Computed values

compound	system	theory	remark	result
disordered RuO2 layer on Ru(0001), with 3.8 OH per nm² (a model of ruthenium's native oxide), carrying the product of O-H* + RuO4 → O-RuO3(OH)*	reaction RuO3(OH)* + H2 → RuHO2(OH)2*, 1.57 nm² cell	r2SCAN+rVV10	one patch of a glass that a learned potential made; the reference surface relaxed to a lower form; the surface rearranged as it relaxed	Bader charge of the reacting Ru atom at the transition state 1.98 e; Bader charge of the reacting O atom at the transition state -0.91 e
clean (110) surface of tungsten	reaction C3H7O* → C3H7* + O* at a full inhibitor layer of isopropanol (bound by iPrOH → C3H7O* + ½ H2; 4.0 per nm²), supercell area of 1.48 nm²	transition-state theory on optB88-vdW//r2SCAN+rVV10	r2SCAN+rVV10 missed its lab check on layers' densities and losses; a higher saddle may lie on the way; an unconfirmed saddle; an upper limit; its electronic state is in doubt; with estimated vibrations	Arrhenius activation energy of the forward reaction (250 °C) 0.68 eV; log10 of the rate constant of the forward reaction in s⁻¹ (250 °C) 6.9; log10 of the forward rate per site in s⁻¹, ignoring the reverse reaction (250 °C) 6.9
amorphous HfO2 with 6.7 OH per 100 Å² of surface	reaction O-H* + HfCp(OMe)3 → O-Hf(C5H5)(OMe)2* + MeOH (HfCp(OMe)3 = (cyclopentadienyl)trimethoxohafnium) at a full inhibitor layer of (dimethylamino)trimethylsilane (bound by SiMe3(NMe2) + H* → SiC3H9* + C2H7N; 2.5 per nm²), supercell area of 1.19 nm²	r2SCAN+rVV10	not checked against measurements; one patch of a glass that a learned potential made	transition-state energy (relative to the separated reactants) 0.12 eV; activation barrier (from the adsorbed state) 1.02 eV; shift of the transition-state energy by the inhibitor (inhibited less uninhibited surface, each at its best site) 2.12 eV; reaction energy (from the separated reactants to the adsorbed products) -0.12 eV; reaction energy (from the separated reactants to the separated products) 0.00 eV
bare Ru(0001)	bis(acetylacetonato)dicarbonylruthenium adsorbed on a full inhibitor layer of butanethiol (bound by BuSH → C4H9S* + ½ H2; 5.7 per nm²), 1.57 nm² cell, gas at 10 Pa	transition-state theory on r2SCAN+rVV10	not checked against measurements; with estimated vibrations	log10 of the equilibrium fractional coverage by the intact molecule, ignoring reactions (250 °C) -9.8
TiN(111) fully covered by NH groups sitting where the next N atoms would be	reaction Ru(tmm)(CO)3 → Ru(tmm)(CO)2* + CO (Ru(tmm)(CO)3 = tricarbonyl(trimethylenemethane)ruthenium), surface cell area 0.93 nm², p = 10 Pa	transition-state theory on r2SCAN+rVV10	not checked against measurements; a product has no bond to the surface, and might desorb	Arrhenius activation energy of desorption of the gaseous product (250 °C) 0.12 eV; log10 of the prefactor of desorption of the gaseous product in s⁻¹ (250 °C) 13.9; log10 of the rate constant of desorption of the gaseous product in s⁻¹ (250 °C) 12.7
amorphous SiO2 with 4.1 OH per 100 Å² of surface	reaction C10H23OSi* + H* → C10H24OSi at a full inhibitor layer of (dimethylamino)dimethyl(octyl)silane (bound by SiMe2(nOct)(NMe2) + H* → SiC10H23* + C2H7N; 2.8 per nm²), supercell area of 1.45 nm²	transition-state theory on ωB97M-V//r2SCAN+rVV10	r2SCAN+rVV10 missed its lab check on layers' densities and losses; a higher saddle may lie on the way; an unconfirmed saddle; one patch of a glass that a learned potential made; the slab has a lower form; with estimated vibrations	Arrhenius activation energy of the forward reaction (250 °C) 1.76 eV; log10 of the rate constant of the forward reaction in s⁻¹ (250 °C) -3.5; log10 of the reverse rate constant in s⁻¹ (250 °C) 12.6
clean (111) surface of platinum	reaction C4H7O* + H2O → butanal + OH* at a full inhibitor layer of butanal (bound by butanal → C4H7O* + ½ H2; 5.4 per nm²), surface cell area 1.67 nm², p = 10 Pa	transition-state theory on optB88-vdW//r2SCAN+rVV10	r2SCAN+rVV10 missed its lab check on layers' densities and losses	Arrhenius activation energy of the reaction from the adsorbed state (250 °C) 1.52 eV; log10 of the rate constant of the reaction from the adsorbed state in s⁻¹ (250 °C) -2.4; log10 of the reverse rate constant in s⁻¹ (250 °C) 6.3; log10 of the reaction probability per collision (250 °C) -18.5
β-Si3N4(0001) with 6.0 OH and 6.0 NH per nm², carrying the product of O-H* + Ru(acac)2(CO)2 → O-Ru(acac)(CO)2* + Hacac	H2 adsorbed, supercell area of 1.50 nm²	optB88-vdW//r2SCAN+rVV10	not checked against measurements; the precursor's own reaction is doubtful; the slab has a lower form	molecular adsorption energy (negative if bound) -0.33 eV
amorphous Al2O3 with 7.2 OH per 100 Å² of surface	reaction O-H* + MoO2Cl2 → O-MoO2Cl* + HCl at a full inhibitor layer of octylphosphonic acid (bound by OctPO3H2 → OctPO3H2*; 4.5 per nm²), less one molecule per cell,, supercell area of 1.11 nm²	optB88-vdW//r2SCAN+rVV10	not checked against measurements; one patch of a glass that a learned potential made; the reference layer relaxed to a lower form; the slab has a lower form	reaction energy (from the separated reactants to the separated products) 0.31 eV
pristine NiAl(110)	reaction Ru(EtCp)2 → C14H17Ru* + H* (by C-H scission; Ru(EtCp)2 = bis(ethylcyclopentadienyl)ruthenium) at a full inhibitor layer of aniline (bound by aniline → C6H6N* + ½ H2; 4.3 per nm²), surface cell area 0.92 nm², p = 10 Pa	transition-state theory on r2SCAN+rVV10	not checked against measurements; from a constrained structure, not a true saddle; with estimated vibrations	Arrhenius activation energy of the reaction from the adsorbed state (250 °C) 3.76 eV; log10 of the prefactor of the reaction from the adsorbed state in s⁻¹ (250 °C) 14.0; log10 of the rate constant of the reaction from the adsorbed state in s⁻¹ (250 °C) -22.2; log10 of the reaction probability per collision (250 °C) -34.2
a-MoO3 surface (4.1 OH nm⁻²) representing the native oxide of molybdenum	reaction O-[C5H5N]* + MoO2Cl2 → O-MoOCl2(O[C5H5N])* at a full inhibitor layer of pyridine (bound by pyridine → C5H4N* + H*; 2.0 per nm²), less one molecule per cell,, supercell area of 1.46 nm²	HSE06-D3(BJ)//r2SCAN+rVV10	not checked against measurements; a lower path may exist; a structure isn't fully relaxed; from a constrained structure, not a true saddle; its electronic state is in doubt; one patch of a glass that a learned potential made	transition-state energy (relative to the separated reactants) 1.75 eV; activation barrier (from the adsorbed state) 2.87 eV
clean (110) surface of molybdenum	reaction CHO2* + H2 → HCOOH + H* at a full inhibitor layer of HCOOH (bound by HCOOH → CHO2* + ½ H2; 7.2 per nm²), surface cell area 1.54 nm², p = 10 Pa	transition-state theory on optB88-vdW//r2SCAN+rVV10	r2SCAN+rVV10 missed its lab check on layers' densities and losses; a lower path may exist; the saddle may be that of another motion	log10 of the net rate per site in s⁻¹, ignoring competing reactions (150 °C) -15.4; log10 of the net rate per site in s⁻¹, ignoring competing reactions (250 °C) -11.8; log10 of the net rate per site in s⁻¹, ignoring competing reactions (350 °C) -9.4; log10 of the net rate per site in s⁻¹, ignoring competing reactions (450 °C) -7.6